Compound; System; Method; Remark; Result
HCOOH on clean β-Ga2O3(010); not dissociated, surface concentration 0.73E14 cm-2; r2SCAN+rVV10; "the surface is metastable, as it has a lower form; at best metastable, as a reacted form is lower in r2SCAN+rVV10; a bond of the surface opens"; energy of adsorption, negative when adsorption is favorable -2.19 eV
β-CSi; N_{C}, 1E20 defects/cc, defect charge +1, free-carrier scattering off; PBEsol (partly with r2SCAN force constants) + T-matrix and Boltzmann transport; "the same calculation in r2SCAN missed its lab check on dopants that give free carriers; the defect's scattering is probably a little low; the change in the bonds probably reaches beyond the atoms calculated"; "κ_ph at T = 200 K 866 W/m·K; κ_ph at T = 400 K 313 W/m·K; κ_ph at T = 600 K 189 W/m·K"
isolated Hf atom on free-standing monolayer octahedral (1T) PtSe2 with one Pt site vacant; -; rev-vdW-DF2 on r2SCAN+rVV10 geometries; "the same calculation in r2SCAN+rVV10 missed its lab check; may not be converged; the atom pulls one of the sheet's from its place; a much deeper state that heals the lattice may be missing"; E_ads at the most favorable site, referenced to the isolated atom, positive for binding 11.90 eV
fragmentation of an isolated HOCH2CH2OH molecule into CH2OH⁻ and CH2OH upon electron attachment; parent molecule: ethylene glycol; B2GP-PLYP-D3(BJ)//ωB97X-D3(BJ); not checked against measurements; E_th (thermochemical, 0 K) 3.80 eV
gas-phase dissociation B(OiPr)2⁻ → B(OiPr) + OiPr⁻; -; ωB97M-V//ωB97X-D3(BJ); not checked against measurements; dissociation energy at 0 K 2.38 eV
aqueous oxidation of the Si-H bond of Si(OSiH3)3-H (a cluster model of silicon's native oxide) by HO2⁻; stepwise oxidation mechanism, 3 additional explicit waters, etchant concentration 1 mol/L; PBE0-D3(BJ)/SMD//B3LYP-D4; this method missed its lab check; "Gibbs free energy barrier at 25 °C (largest rise from the reactants or any preceding minimum) 50.6 kJ mol⁻¹; log10 of the per-bond transition state theory rate in s⁻¹ at 25 °C in 1 M etchant 3.9"
Ca and Ti co-doped wurtzite GaN (8.33% and 8.33% of cation sites, respectively); relaxed lattice parameters and positions (zero stress), one Ga40Ca4Ti4N48 SQS, no configurational averaging; HSE06; this method missed its lab check; calculated E_g (counting any defect levels) 3.06 eV
the gas-phase dissociative electron attachment e⁻ + Si2H5Cl → SiH2ClSiH2 + H⁻; parent molecule: chlorodisilane; B2GP-PLYP-D3(BJ)//ωB97X-D3(BJ); not checked against measurements; E_th (thermochemical, 0 K) 3.16 eV
amorphous InGaO_x (In/Ga = 1/2); "In atom (bonded to 5 O and 1 H; to 5 O without the defect; 2.10 Å from the defect) at an O vacancy holding one H (charge -1; as H on metal; the missing O was bonded to 4 In; nearest metals In at 2.0 Å, In at 2.1 Å, In at 2.2 Å, In at 2.8 Å and Ga at 3.3 Å)"; LAK on r2SCAN geometries; "such values missed their lab check, which had only other elements; a learned potential made the glass; metals trap two of the electrons, and in HSE06 such forms are almost never as stable as charge +1"; C_Q(¹¹⁵In) -111 MHz
amorphous In-Ga-Zn oxide (In:Ga:Zn = 1:1:2); "O atom (bonded to 2 Ga and 1 Zn; 3.58 Å from the defect) at an O vacancy holding one H (charge +1; as H on metal; the missing O was bonded to 2 Ga and 1 Zn; nearest metals Ga at 1.8 Å, Ga at 2.1 Å, Ga at 3.2 Å, Zn at 3.4 Å and Zn at 3.4 Å)"; r2SCAN; "not checked against measurements; a learned potential made the glass; includes a lasting rearrangement of the glass; without the cell's charged background, about 0.2 eV higher per unit of positive charge; with the core hole its sign may differ"; "O 1s BE shift (initial state only) vs. mean O BE of the defect-free film 0.24 eV; initial-state O 1s core-level shift (CLS) from the same atom's binding energy in the pristine structure -0.02 eV"
perovskite SrTiO3 with 1 Sr replaced by La and 1 Ti by Al in a supercell of 4 formula units; lowest arrangement found, (110) film clamped to the lattice of SrRuO3, space group P1, pseudocubic axes a ≤ b, single domain at 0 K and fixed strain; PBEsol; "the same calculation in r2SCAN+rVV10 missed its lab check; functionals disagree on how polar it is; for one orientation of the dopants; the cell is polar, so this may be a frozen ferroelectric's response; omits the quantum motion that keeps real SrTiO3 non-polar"; "lowest principal value of the static dielectric constant κ 81.2; second-largest eigenvalue of the total (electronic + ionic) dielectric tensor 113; largest principal static dielectric constant 171"
amorphous In-Ga-Zn oxide (In:Ga:Zn = 3:1:1); "12 O atoms (those within 4 Å of the defect) at an O vacancy (charge +2; the missing O was bonded to 2 In and 2 Zn; nearest metals Zn at 2.2 Å, In at 2.4 Å, In at 2.5 Å, Zn at 2.7 Å and Ga at 3.4 Å)"; r2SCAN; "not checked against measurements; a learned potential made the glass; without the cell's charged background, about 0.2 eV higher per unit of positive charge"; average initial-state O 1s core-level binding energy shift relative to the same atoms in the defect-free structure 0.22 eV
gas-phase dissociative electron attachment e⁻ + SnCl4(OMe2) → SnCl4⁻ + Me2O; -; B2GP-PLYP-D3(BJ)//ωB97X-D3(BJ); not checked against measurements; E_th (thermochemical, 0 K) -2.05 eV
OH-covered monoclinic HfO2(-111) (2.3 terminal OH nm⁻², 2.3 bridging OH nm⁻²); "gain peak (mostly the C-O stretch of CO bonded to Mo; the higher in wavenumber of 2 such) in the infrared difference spectrum (after less before, reacting groups only, field normal to the surface, 20 cm-1 line width) of the step Mo(CO)6 → Mo(CO)5* + CO, 1.3 nm² surface cell"; r2SCAN+rVV10; "such values missed their lab check in r2SCAN+rVV10; the product may have lower forms"; band position (harmonic approximation) 2131 1/cm
Bi⁻ + S channel of DEA to gaseous BiS; -; ωB97M-V//ωB97X-D3(BJ); not checked against measurements; E_th (thermochemical, 0 K) 2.15 eV
Mo(C6H6)(NH3)_ads → Mo(NH3)_ads + C6H6_ads on Mo2N(001) (β phase, Mo/N surface termination); -; harmonic transition-state theory on optB88-vdW//rev-vdW-DF2; the same calculation in rev-vdW-DF2 missed its lab check on barriers; lg(k_rev/s⁻¹) at 300 °C, site-normalised, unit coverages 2.8